Calculated properties

According to rev-vdW-DF2//r2SCAN+rVV10, the reaction Si3H8(g) → Si3H7* + H* (dissociative adsorption) at neighbouring atoms of two dimers in one row (bare Si and bare Si) on clean Si(001)-2×1 (2.36 nm² cell) (remark: r2SCAN+rVV10 missed its lab check on barriers) has a transition-state energy relative to the adsorbed state of 0.28 eV, a transition state energy with respect to the isolated reactants of -0.50 eV and an overall barrier height, largest energy difference between any state and a later, higher one of 0.28 eV.
According to rev-vdW-DF2//r2SCAN+rVV10, the reaction AsH3(g) + H* → AsH2* + H2(g) (exchange with a surface group; the two bonds swap partners) at a surface Ge atom next to Ge on H-covered Si(001)-2×1 (2.36 nm² cell) (remark: not checked against measurements) has a transition-state energy relative to the adsorbed state of 1.66 eV, a transition state energy with respect to the isolated reactants of 1.48 eV, a reverse barrier from the adsorbed products of 2.03 eV and an overall energy barrier including desorption (largest rise from any state to a later one) of 1.66 eV.
According to HSE06-D3(BJ)//r2SCAN+rVV10, the etch step (*O)Si(CH3)3 + HF(g) → *OH + SiF(CH3)3(g) (HF breaking the last Si-O back bond) on α-cristobalite SiO2(101) surface with 4.9 single silanols/nm² (1.63 nm² surface cell) (remark: r2SCAN+rVV10 missed its lab check on barriers; a lower path may exist) has an intrinsic activation barrier (referenced to the adsorbed reactants) of 1.56 eV, a barrier height relative to the separated reactants of 0.90 eV and a reverse barrier from the adsorbed products of 1.52 eV.
According to r2SCAN+rVV10, the reaction N-H* + SiMe2(nBu)(NMe2) → N-SiMe2(nBu)* + HNMe2 (SiMe2(nBu)(NMe2) = butyl(dimethylamino)dimethylsilane) on amorphous Si3N4 surface with 4.3 NH2 nm⁻² and 4.3 NH nm⁻² (2.33 nm² supercell) (remark: this method missed its lab check on barriers; its edge-sharing tetrahedra may be unusually reactive; one patch of a glass that a learned potential made; the slab has a lower form) has a ΔE‡ (from the adsorbed state) of 1.38 eV and a TS energy relative to separated reactants of 0.52 eV.
At the optB88-vdW//r2SCAN+rVV10 level, the reaction TiCl4 → TiCl3* + Cl* on amorphous Al2O3 with 7.2 OH/nm² (1.11 nm² supercell) (remark: r2SCAN+rVV10 missed its lab check on barriers; an unconfirmed saddle; one patch of a glass that a learned potential made; other bonds change too; the saddle may be that of another motion; the slab has a lower form) shows a ΔE‡ (from the adsorbed state) of 0.39 eV and a TS energy relative to separated reactants of -1.12 eV.
According to RPBE//r2SCAN+rVV10, the reaction H2 → H* + H* on 0.50 ML O/W(110) in the (2×1) phase (3-fold hollow sites) (1.13 nm² supercell) (remark: r2SCAN+rVV10 missed its lab check on barriers; the saddle may be that of another motion) has a ΔE‡ (from the adsorbed state) of 0.23 eV and a TS energy relative to separated reactants of 0.25 eV.
At the HSE06-D3(BJ)//r2SCAN+rVV10 level, the etch step (*Ge)(*GeH)GeF2 + HF(g) → (*Ge)GeF3 + *GeH2 (HF breaking the Ge-Ge chain bond; once the site has reacted with 1 HF) on Ge(110), with one H on each top Ge atom (1.36 nm² cell) (remark: r2SCAN+rVV10 missed its lab check on barriers) shows an intrinsic activation barrier (referenced to the adsorbed reactants) of 1.75 eV, a barrier height relative to the separated reactants of 1.43 eV and an E_a (reverse) of 1.23 eV.